{"formula": "amorphous 1:1:2 indium-gallium-zinc oxide", "case": "In atom (neighbours O at 2.07, 2.08, 2.25 and 2.26 Å; H at 1.71 Å; nearest metal Zn at 2.96 Å; 1.71 Å from the defect) at an O vacancy holding two H (charge 0; as two H on metals; the missing O was bonded to 2 In and 2 Zn; nearest metals Zn at 2.1 Å, Zn at 2.2 Å, In at 2.2 Å, In at 2.5 Å and Zn at 3.5 Å)", "xc": "LAK ΔSCF on r2SCAN geometries", "remark": "not checked against measurements; a learned potential made the glass", "E_B(In 3d) − ⟨E_B(In 3d, defect-free film)⟩ [eV]": 0.21}
{"formula": "InGaZnO4 in the amorphous phase", "case": "In atom (neighbours O at 2.03, 2.13, 2.17 and 2.22 Å; H at 1.78 Å; nearest metal Zn at 3.02 Å; 1.78 Å from the defect) at an O vacancy holding two H (charge +2; as one H on metal and a hydroxyl; the missing O was bonded to 3 In; nearest metals In at 2.0 Å, In at 2.1 Å, In at 2.3 Å, Zn at 3.1 Å and In at 3.2 Å)", "xc": "HSE06 ΔSCF on r2SCAN geometries", "remark": "not checked against measurements; a learned potential made the glass; without the cell's charged background, about 0.2 eV higher per unit of positive charge", "E_B(In 3d) − ⟨E_B(In 3d, defect-free film)⟩ [eV]": 0.00}
{"formula": "amorphous 4:2:3 indium-gallium-zinc oxide", "case": "In atom (with a share of the trapped electrons; neighbours O at 2.10, 2.15, 2.17 and 2.29 Å; nearest metal Zn at 3.18 Å; 3.62 Å from the defect) at interstitial H (charge -1; as a hydroxyl; nearest metals Zn at 2.3 Å, Zn at 2.5 Å, Zn at 2.7 Å, In at 2.7 Å and In at 2.8 Å)", "xc": "HSE06 ΔSCF on r2SCAN geometries", "remark": "not checked against measurements; a learned potential made the glass; it may ionize in a larger cell; metals trap two of the electrons, and in HSE06 such forms are almost never as stable as charge +1; without the cell's charged background, about 0.2 eV higher per unit of positive charge", "E_B(In 3d) − ⟨E_B(In 3d, defect-free film)⟩ [eV]": -1.23}
{"formula": "amorphous 2:1:1 indium-gallium-zinc oxide", "case": "In atom (with a share of the trapped electrons; neighbours O at 2.15, 2.18, 2.19, 2.22 and 2.33 Å; nearest metal Ga at 3.06 Å; 2.11 Å from the defect) at an O vacancy (charge 0; the missing O was bonded to 2 In and 2 Zn; nearest metals Zn at 1.6 Å, Zn at 1.9 Å, In at 2.1 Å, In at 2.5 Å and Ga at 3.4 Å)", "xc": "r2SCAN ΔSCF", "remark": "not checked against measurements; a learned potential made the glass", "E_B(In 3d) − ⟨E_B(In 3d, defect-free film)⟩ [eV]": -0.23}
{"formula": "non-crystalline In-Zn oxide of metal composition In:Zn = 1:1", "case": "In atom (with a share of the trapped electrons; neighbours O at 2.18, 2.23, 2.25 and 2.60 Å; nearest metal In at 3.07 Å; 1.58 Å from the defect) at an O vacancy holding one H (charge -1; as H on metal; the missing O was bonded to 2 In and 1 Zn; nearest metals In at 1.6 Å, In at 1.8 Å, Zn at 2.3 Å, In at 3.2 Å and In at 3.3 Å)", "xc": "LAK ΔSCF on r2SCAN geometries", "remark": "not checked against measurements; a learned potential made the glass; the structure isn't a minimum in HSE06; it may ionize in a larger cell; metals trap two of the electrons, and in HSE06 such forms are almost never as stable as charge +1; without the cell's charged background, about 0.2 eV higher per unit of positive charge", "E_B(In 3d) − ⟨E_B(In 3d, defect-free film)⟩ [eV]": -0.25}
{"formula": "In2O3 in the amorphous phase", "case": "In atom (with a share of the trapped electrons; neighbours O at 2.10, 2.16, 2.25 and 2.43 Å; nearest metal In at 2.86 Å; 1.75 Å from the defect) at an O vacancy (charge 0; the missing O was bonded to 3 In; nearest metals In at 1.8 Å, In at 1.8 Å, In at 2.5 Å, In at 3.4 Å and In at 3.7 Å)", "xc": "LAK ΔSCF on r2SCAN geometries", "remark": "not checked against measurements; a learned potential made the glass", "E_B(In 3d) − ⟨E_B(In 3d, defect-free film)⟩ [eV]": 0.06}
{"formula": "diamond cubic Si", "sg": "Fd-3m", "case": "In on Si's site next to N on Si's site, charge 0, atom: In with 1 N at 2.51 Å and 3 Si at 2.55 Å, part of the defect", "xc": "HSE06 ΔSCF on r2SCAN geometries", "remark": "such values missed their lab check, which had only other elements; one k-point can split like atoms by about 0.3 eV", "In 3d core-level shift with respect to In_Si in the -1 charge state [eV]": 1.13}
{"formula": "amorphous 2:1:2 indium-gallium-zinc oxide", "case": "In atom (neighbours O at 2.08, 2.09, 2.10, 2.11 and 2.15 Å; nearest metal Ga at 2.95 Å), defect-free, quenched sample 1", "xc": "LAK ΔSCF on r2SCAN geometries", "remark": "not checked against measurements; a learned potential made the glass", "E_B(In 3d) − ⟨E_B(In 3d, defect-free film)⟩ [eV]": -0.42}